Calculated properties

Pb2Zn3F12 (space group R-3)
functional: r2SCAN+rVV10
volume: 14.3 Å³ per atom

HfGeO4 (space group I41/a)
functional: G0W0 from r2SCAN
minimum direct gap from r²SCAN-based G₀W₀: 6.91 eV
energy difference between the lowest direct and fundamental quasiparticle gaps (G₀W₀, r²SCAN starting point): 0.10 eV

Rb2CoO3 (space group Cmcm)
functional: r2SCAN meta-GGA
volume: 19.8 Å³ per atom

NbFeCo4Al2 (space group P4/mmm)
functional: r2SCAN meta-GGA
E_form: -0.39 eV per atom